Simulation summary

r2SCAN meta-GGA run on orthorhombic ordered AlP₀.₂As₀.₆Sb₀.₂ (Imm2, no. 44) finished: calculated minimum direct band gap = 1.478 eV